DFT results

Calculations on chlorine substituting for oxygen in amorphous InGaZnO4 (O site, original bond lengths 1.82 Å (Ga), 2.10 Å (In), 2.11 Å (In)) with HISS (remark: a learned potential made the glass; not checked against measurements; one site in one model) yield a ΔE for filling V_O with ½Cl2 (q = 0 → +1, E_F = E_CBM, negative if favorable) of -2.38 eV and a ΔE for filling V_O with ½Cl2 (q = +2 → +1, E_F = E_CBM, negative if favorable) of -3.40 eV.